We ran Boltzmann equation in PET-MAD, on a structure that the potential relaxed and DFT didn't on O13Pb3Ta4 [R3m] (temperature: 300) and found that its coherence fraction κC/κL at 300 K (MLIP, BTE) is 32.57 %, its four-phonon scattering fraction for heat-carrying phonons at 300 K (BTE, MLIP) is 10.5 %, its phonon MFP at 50% of cumulative κL at 300 K from the Boltzmann transport equation with an MLIP is 3.0 nm, its κL along a at 300 K (MLIP, BTE) is 2.07 W/m·K, its κ_lat along the b axis at 300 K from the phonon Boltzmann equation with a machine-learned potential is 2.07 W/m·K and its lattice thermal conductivity along the c axis at 300 K (BTE, MLIP) is 2.25 W/m·K. We ran Boltzmann equation in r2SCAN on La2O7Pt2 [Fd-3m] (temperature: 300) and found that its mean κ_lat at T = 300 K obtained by solving the phonon Boltzmann equation with r2SCAN force constants is 13.04 W/m·K, its worst-direction phonon thermal conductivity kph at 300 K (Boltzmann transport, r2SCAN) is 13.04 W/m·K, its κL anisotropy (max/min) at 300 K from the r²SCAN phonon BTE is 1.00, its average relative linewidth ⟨Γ/ω⟩ at 300 K from the r2SCAN phonon Boltzmann equation is 1.59 % and its relative coherence contribution to the lattice thermal conductivity at 300 K (BTE, r2SCAN) is 3.29 %. We ran r2SCAN meta-GGA on CuGaPd2Zn2 [Pmc21] and found that its cell volume per atom is 13.7 Å³ per atom. When VWSe2S2 [P-6m2] is calculated with r2SCAN+U+rVV10, the minimum optical vibrational frequency is 24 cm⁻¹. When ordered Ge0.625Si0.375SeS [P222] is calculated with HSEsol, of the electrons alone, at long wavelengths, the refractive index (RI) is 1.938 and the Δn is 0.273. When GeS7Sb4 [P-3m1] is calculated with HSE06+D3, the cell volume per atom is 22.3 Å³ per atom. When Ru2Y2Zr3 [C2/c] is calculated with r2SCAN meta-GGA, the bulk modulus B is 88 GPa. When the (211) face of AlPtTa6 [Pm-3] is calculated with r2SCAN meta-GGA, the γ_surf is 2.55 J/m². We ran r2SCAN meta-GGA on GaK7PSb [C2/m] and found that its cell volume per atom is 55.4 Å³ per atom. When the (21-30) face of C40 Si2Ta is calculated with r2SCAN meta-GGA, the γ_surf is 2.36 J/m². We ran r2SCAN+rVV10 on Mg2PdAgGeSb [Pmm2] and found that its enthalpy of formation is -0.34 eV per atom. When the (10-14) face of CaN2Ta [R-3m] is calculated with DFT (PBEsol), the E_vac − EF is 2.14 eV. We ran r2SCAN+rVV10 on MgAlBiTe [R3m] and found that its shear modulus G is 18 GPa and its Young modulus is 48 GPa. We ran HSE06 hybrid DFT on C-type O3Sc2 and found that its calculated direct band gap is 5.69 eV. When O3Sc2 (Ia-3) is measured, the band gap is 6.0 eV (cubic). We ran HSE06 hybrid DFT on ordered Mg0.5Cd2.5As2 [Pbca] and found that its calculated direct band gap is 0.58 eV. When P6PdPt2 [Pbca] is calculated with HSE06 hybrid DFT, the calculated direct band gap is 1.34 eV.